Simulation summary

Task: estimate the mBEEF result for BeAg₂GeS₄ in I-4, No. 82 (applied [110]–[001] shear of +3.38%).
Answer: theoretical bandgap energy 2.10 eV